Computed values

In5AlN6 (space group #115), +0.75% biaxial strain in the (001) plane
functional: PBEsol
volume: 14.6 Å³/atom

NaB2VO6 (space group #31)
functional: PBE+U
volume: 13.6 Å³/atom